Calculated properties

According to SOGGA, the Ni$_4$NbP$_2$(001) surface [No. 136] (7.0-Å-thick slab) has a vacuum work function of 4.7 eV.

At the DFT-r2SCAN level, the Mg$_3$Ba(10$\bar{1}$1) surface [No. 194] (8.2-Å-thick slab) (remark: doubtful) shows a density of electronic states g(E) within roughly 0.2 eV on either side of the Fermi level of 0.866 states/eV per atom.

At the DFT (LDA) level, the neutral S vacancy in Pb$_4$SSe$_3$ [No. 11] (32-atom cell, μ$_i$ = μ$_i$(pure element)) (remark: doubtful: it includes the strain energy of another functional's geometry) shows a formation enthalpy of 2.4 eV.

According to r2SCAN+SOC, the Bi$_2$Y$_3$S(10$\bar{1}$0) surface [No. 164] (14.6-Å-thick slab) (remark: doubtful) has a density of electronic states g(E) within roughly 0.2 eV on either side of the Fermi level of 0.434 states/eV per atom.

According to DFT-PBEsol, the neutral La vacancy in CoLaSb$_2$ [No. 129] (32-atom cell, μ$_i$ = μ$_i$(pure element)) has a formation enthalpy of 4.2 eV.

According to optB88-vdW, the Sr$_2$TeH$_2$(100) surface [No. 139] (12.3-Å-thick slab) has an ionization potential of 2.1 eV.

At the DFT-HSE06 level, the ZnBaSe$_2$(001) surface [No. 62] (22.8-Å-thick slab) shows an EA of 3.0 eV.

At the DFT-HSE06 level, SrPb3TiVO8 [Amm2] shows a calculated band gap E$_g$ of 2.3 eV.

At the DFT-PBEsol level, the post-perovskite magnesium metagermanate(110) surface (10.8-Å-thick slab) shows an EA of 4.4 eV.

At the DFT-HSE06 level, a neutral S-on-Se antisite defect in NaSeAsS [No. 9] (32 atoms per supercell) shows a mean radial shift ⟨Δr⟩ of the defect's first neighbours (negative if inward) of -0.059 angstrom and a displacement d$_{max}$ of the most displaced host atom of 0.090 angstrom.

According to TM, Zn$_3$AgPt$_{12}$ [No. 123] has a density of electronic states g(E) within roughly 0.4 eV on either side of the Fermi level of 0.779 states/eV per atom.

At the PBEsol+SOC level, the TlNdSe$_2$(11$\bar{2}$0) surface [No. 166] (4.2-Å-thick slab) (remark: not the ground state) shows a surface energy of 0.5 J/m^2.

At the HISS level, the (100) facet of HfNbTi2O8 [Cmmm, no. 65] (9.9 Å slab) (remark: doubtful: it includes the strain energy of another functional's geometry) shows a surface energy of 0.9 J/m^2.

According to DFT-PBEsol, the AuAsO$_3$(100) surface [No. 12] (4.8-Å-thick slab) has an ionization potential of 6.4 eV.

According to DFT-HSE06, the BiIn$_4$(010) surface [No. 12] (4.7-Å-thick slab) (remark: doubtful) has a vacuum work function of 4.3 eV.

According to PET-OMAD-S (machine-learned potential), Mg replacing Hf in CdI2-type hafnium ditelluride (1 out of 9) (remark: doubtful: it includes the strain energy of another functional's geometry) has a substitution energy E$_{sub}$ of 1.4 eV.